First-principles data

Compound; System; Functional; Remark; Initial-state O 1s binding-energy shift (relative to its element's mean in the defect-free film) [eV]; Initial-state O 1s binding-energy shift (relative to the same atom without the defect) [eV]
amorphous In-Zn oxide (In:Zn = 1:5); "O atom (neighbours Zn at 1.93 Å (which has 4 O), Zn at 1.95 Å (4 O), Zn at 1.99 Å (4 O), Zn at 2.04 Å (3 O); 2.34 Å from the defect) at an O vacancy holding one H (charge -1; as H on metal; the missing O was bonded to 1 In and 3 Zn; nearest metals Zn at 1.6 Å, Zn at 1.9 Å, In at 2.1 Å, Zn at 2.5 Å and Zn at 3.1 Å)"; r2SCAN; "not checked against measurements; a learned potential made the glass; it may ionize in a larger cell; metals trap two of the electrons, and in HSE06 such forms are almost never as stable as charge +1; without the cell's charged background, about 0.2 eV higher per unit of positive charge; with the core hole its sign may differ"; -0.01; -0.39
amorphous In-Ga-Zn oxide (In:Ga:Zn = 1:3:2); "O atom (bonded to 1 In and 2 Ga; to 1 In, 1 Ga and 1 Zn without the defect; 3.33 Å from the defect) at an O vacancy (charge +2; the missing O was bonded to 1 In, 2 Ga and 1 Zn; nearest metals In at 2.0 Å, Ga at 2.3 Å, Zn at 2.4 Å, Ga at 2.4 Å and In at 2.7 Å)"; r2SCAN; "not checked against measurements; a learned potential made the glass; includes a lasting rearrangement of the glass; without the cell's charged background, about 0.2 eV higher per unit of positive charge; with the core hole its sign may differ"; -0.31; -0.08
amorphous indium gallium zinc oxide with an atomic ratio of In:Ga:Zn = 1:3:6; "O atom (bonded to 1 Ga and 2 Zn; 3.04 Å from the defect) at interstitial H (charge -1; as a hydroxyl; nearest metals Ga at 2.5 Å, Zn at 2.5 Å, In at 3.0 Å, In at 3.0 Å and Ga at 3.0 Å)"; r2SCAN; "not checked against measurements; a learned potential made the glass; it may ionize in a larger cell; metals trap two of the electrons, and in HSE06 such forms are almost never as stable as charge +1; without the cell's charged background, about 0.2 eV higher per unit of positive charge; with the core hole its sign may differ"; -0.42; -0.17
amorphous indium gallium zinc oxide with an atomic ratio of In:Ga:Zn = 1:4:1; "O atom (bonded to 1 In and 2 Ga; 3.62 Å from the defect) at interstitial H (charge +1; as a hydroxyl; nearest metals Ga at 2.4 Å, Ga at 2.6 Å, In at 2.6 Å, Zn at 2.8 Å and In at 3.3 Å)"; r2SCAN; "not checked against measurements; a learned potential made the glass; includes a lasting rearrangement of the glass; without the cell's charged background, about 0.2 eV higher per unit of positive charge; with the core hole its sign may differ"; -0.03; 0.20